Calculations on ordered Zr<sub>0.5</sub>Ti<sub>1.5</sub>Fe (P4/mmm) with r²SCAN + spin-orbit coupling yield a spin contribution to the magnetization of 0.05 T.

Calculations on Mg2Ni3Ir (P63/mmc) with DFT-r2SCAN yield a principal EFG component V<sub>zz</sub> at the Ir site of -10.2 ×10²¹ V/m², a quadrupole asymmetry parameter for iridium of 0.00, an Ir quadrupolar coupling constant C<sub>Q</sub> (absolute value) of 202 MHz and a highest pure quadrupole resonance frequency of iridium of 101 MHz.

With DFT-r2SCAN, we obtain for PdSnZr (F-43m) a hole polaron effective mass of 0.81 m₀.

Calculations on CoCuPtTi (Pmmm) with r²SCAN + spin-orbit coupling yield an orbital moment per Ti atom (M ∥ c) of -0.013 Bohr magnetons, an orbital moment per Co atom (M ∥ c) of 0.040 Bohr magnetons, a m<sub>orb</sub>(Ti) for M ∥ b of 0.009 Bohr magnetons and a m<sub>orb</sub>(Co) for M ∥ b of 0.051 Bohr magnetons.

Calculations on IrPd4Pt4 (I4/mmm) with DFT-r2SCAN yield a principal EFG component V<sub>zz</sub> at the Pt site of -1.84 ×10²¹ V/m² and a quadrupole asymmetry parameter for platinum of 0.47.

Calculations on C<sub>4</sub>TaZr<sub>4</sub> (I4/m) with DFT-r2SCAN yield a theoretical band gap of 0.0 eV.

With r²SCAN with HSE06 band edges, we obtain for In vacancy in Sr2InNbO6 (P21/c) a number of unpaired electrons in the 0 charge state of 1 and a number of unpaired electrons in the -1 charge state of 0.00.

Calculations on BSeF (R3m) (at 600 K) with r²SCAN+rVV10 yield a median speed of the phonons responsible for heat conduction along the hardest heat-flow direction of 2.1 km s⁻¹.